Simulation summary

At the r2SCAN on PBEsol geometries level, Hf randomly substituted for Sc in Al<sub>3</sub>Sc intermetallic (Pm-3m, No. 221) (48% of Sc sites, equivalent to 12.0 per 100 total lattice sites) shows a density of states at the Fermi level of 0.28 states/(eV atom).
At the r2SCAN on PBEsol geometries level, Cl randomly substituted for W in W (Im-3m, No. 229) (concentration of 6.0 per 100 host sites) (remark: many defects may have changed form on relaxing) shows a density of states at the Fermi level of 0.42 states/(eV atom).
According to LDA on PBEsol geometries, Ge randomly substituted for Ta in Ta (Im-3m, No. 229) (concentration of 3.0 per 100 host sites) has a density of states at the Fermi level of 1.2 states/(eV atom).
At the LDA on PBEsol geometries level, Ta randomly substituted for Al in CuAl<sub>2</sub> intermetallic (I4/mcm, No. 140) (18% of Al sites, equivalent to 11.9 per 100 total lattice sites) shows a density of states at the Fermi level of 0.40 states/(eV atom).
At the RPBE on rescaled r2SCAN geometries level, a freestanding [111]-oriented nanowire, 2.41 nm in diameter, of Al (Fm-3m, No. 225) (199 atoms per unit cell) shows a density of states at the Fermi level of 0.427 states/(eV atom).
According to LDA on PBEsol geometries, Si randomly substituted for Al in RhAl intermetallic (Pm-3m, No. 221) (24% of Al sites, equivalent to 11.8 per 100 total lattice sites) (remark: a cell changed shape, which a film might not allow) has a density of states at the Fermi level of 0.46 states/(eV atom).
At the RPBE on rescaled r2SCAN geometries level, an isolated 3.05 nm thick (112) slab of Al<sub>3</sub>Hf intermetallic (I4/mmm, No. 139) (D0₂₂ (tI8) structure, thickness 13 atomic layers) shows a density of states at the Fermi level of 0.370 states/(eV atom).
At the r2SCAN level, an isolated 2.95 nm thick (001) slab of niobium arsenide (NbAs) (I4<sub>1</sub>md, No. 109) (asymmetric slab of 20 atomic layers, ordered N adlayer (8.3 atoms/nm²) on the Nb-terminated top surface) shows a DOS(E<sub>F</sub>) normalised by the number of atoms in the conductor of 0.220 states/(eV atom).